r2SCAN + SOC predicts that H-phase Ti₂CS (remark: The undoped crystal's own electrons and holes change the coefficient by 10 μV/K or more up to 10²¹ per cm³ at 300 K, up to 10²¹ at 600 K and up to 10²¹ at 900 K, and the second set's often at heavier doping and lower temperature too. Those values hang on the overlap, and on giving electrons and holes the same relaxation time. r2SCAN can close a real gap) has a undoped Seebeck coefficient (a, 300 K) of -19 μV/K, a undoped Seebeck coefficient (a, 600 K) of -23 μV/K, a undoped Seebeck coefficient (c, 300 K) of -27 μV/K, a undoped Seebeck coefficient (c, 600 K) of -41 μV/K and a undoped Seebeck coefficient (c, 900 K) of -48 μV/K. r2SCAN + SOC gives Zr₂VNi (P4/mmm, #123) an orbital moments (spins along c, Ni) of 0.015 μB and an orbital moments (spins along a, Ni) of 0.018 μB. r2SCAN meta-GGA gives Ag₂PtF₈ (C2/m, #12) a Neel temperature of 22 K. r2SCAN + SOC predicts that VRhPt (C2/m, #12) has an orbital moments (spins along [0.23 0 1], V) of 0.032 μB, an orbital moments (spins along [0.23 0 1], Pt) of 0.008 μB, an orbital moments (spins along [−0.57 0 1], V) of 0.007 μB and an orbital moments (spins along [−0.57 0 1], Pt) of 0.007 μB. r2SCAN meta-GGA predicts that La₄AuGaN (Cmcm, #63) has a field gradient Vzz (Au) of 40.3 ×10²¹ V/m², a field gradient's asymmetry (Au) of 0.02, a quadrupole coupling size (Au) of 534 MHz and a highest NQR line (Au) of 267 MHz. HSE06 hybrid DFT gives p-type carriers in antiperovskite Sm₃AlC a Seebeck coefficient at 900 K (doping 1e+18 per cm³) of 26 μV/K, a Seebeck coefficient at 900 K (doping 1e+19 per cm³) of 27 μV/K, a Seebeck coefficient at 900 K (doping 1e+20 per cm³) of 40 μV/K and a Seebeck coefficient at 900 K (doping 1e+21 per cm³) of 115 μV/K. When ZnO (phase not stated) is measured, the band gap is 3.4 eV (bulk, experimental value). GW (G0W0 from r2SCAN) predicts that ZnO (R3m, #160) has a calculated band gap of 3.1 eV. r2SCAN meta-GGA predicts that Na₂YIrO₆ (P2₁/c, #14) has a field gradient Vzz (Ir) of -6.35 ×10²¹ V/m², a field gradient's asymmetry (Ir) of 0.97, a quadrupole coupling size (Ir) of 125 MHz and a highest NQR line (Ir) of 71.8 MHz. r2SCAN meta-GGA gives NiRhPtAl (I-4m2, #119) a field gradient Vzz (Pt) of 15.4 ×10²¹ V/m² and a field gradient's asymmetry (Pt) of 0.00. r2SCAN+rVV10 gives TbTe (100) (Fm-3m)/4H SiC (0001)A a shortest distance across of 2.17 Å and an interface dipole of -2.74 eV. r2SCAN+rVV10 gives the 197Au Mössbauer resonance in AuSb₂As₂ (C2/m, #12) a quadrupole splitting (Au) of 2.50 mm/s, a field gradient Vzz (Au) of 22.4 ×10²¹ V/m² and a field gradient's asymmetry (Au) of 0.55. HSE06 hybrid DFT predicts that conduction-band electrons in MgSiO₃ (Pbca, #61) has a Seebeck coefficient at 300 K (doping 1e+18 per cm³) of -386 μV/K, a Seebeck coefficient at 300 K (doping 1e+19 per cm³) of -197 μV/K and a Seebeck coefficient at 300 K (doping 1e+20 per cm³) of -61 μV/K.